Calculated properties

With r2SCAN+rVV10, we obtain for Na7Sb6S13 [C2/m] a net magnetization of 0.00 Bohr magnetons per atom.
Calculations on BaLu3ZrN5 [P21/m] with DFT (r2SCAN) yield a net magnetization of 0.00 Bohr magnetons per atom.
With DFT (r2SCAN), we obtain for Y2ScBC3 [Cmcm] a net magnetization of 0.00 Bohr magnetons per atom.
Calculations on CaNi3B2 [P6422] with DFT (r2SCAN) yield a net magnetization of 0.00 Bohr magnetons per atom.
With r2SCAN+rVV10, we obtain for NaLiBe2N2 [P-1] a net magnetization of 0.00 Bohr magnetons per atom.
With DFT (r2SCAN), we obtain for LaZnGa [P63mc] a net magnetization of 0.00 Bohr magnetons per atom.
With r2SCAN+rVV10, we obtain for MgMn2Te3 [P4/nmm] a net magnetization of 0.00 Bohr magnetons per atom.
Calculations on Cs3Ag2AuP2 [C2/m] with hybrid DFT (HSE06) yield a net magnetization of 0.00 Bohr magnetons per atom.
Calculations on CsLiHfO3 [Cmcm] with r2SCAN+rVV10 yield a net magnetization of 0.00 Bohr magnetons per atom.
Calculations on RhSbO4 [I41md] with DFT (r2SCAN) yield a net magnetization of 0.00 Bohr magnetons per atom.
Calculations on TlAg5Se3 [Cmcm] with DFT-PBE yield a net magnetization of 0.00 Bohr magnetons per atom.
With DFT (r2SCAN), we obtain for CsAcCdTe3 [Cmcm] a net magnetization of 0.00 Bohr magnetons per atom.
With r2SCAN+U, we obtain for NaMnGa2O5 [C2/m] a net magnetization of 0.00 Bohr magnetons per atom.
With hybrid DFT (HSE06), we obtain for Cd3SeI4 [P1] a net magnetization of 0.00 Bohr magnetons per atom.
With r2SCAN+rVV10, we obtain for CuMoTe2Cl [P-3m1] a net magnetization of 0.00 Bohr magnetons per atom.
With DFT (r2SCAN), we obtain for LiInS2 [P-4m2] a net magnetization of 0.00 Bohr magnetons per atom.
With DFT-PBE, we obtain for ZrBr [C2/m] a net magnetization of 0.06 Bohr magnetons per atom.
With hybrid DFT (HSE06), we obtain for Ca2MnTeO6 [P21/c] a net magnetization of 0.00 Bohr magnetons per atom.
With r2SCAN+rVV10, we obtain for Cs2Sn3Se7 [P1] a net magnetization of 0.00 Bohr magnetons per atom.
With DFT (r2SCAN), we obtain for GdAg6Ge2 [I4/mmm] a net magnetization of 0.00 Bohr magnetons per atom.
With DFT-PBE, we obtain for Ruddlesden–Popper Sr3Ti2O7 [I4/mmm] a net magnetization of 0.00 Bohr magnetons per atom.
With DFT (r2SCAN), we obtain for K2CoMnF6 [Fm-3m] a net magnetization of 0.20 Bohr magnetons per atom.
With DFT (r2SCAN), we obtain for NaY5S8 [I-4] a net magnetization of 0.00 Bohr magnetons per atom.
With DFT (r2SCAN), we obtain for Y3BeB5 [P-62m] a net magnetization of 0.00 Bohr magnetons per atom.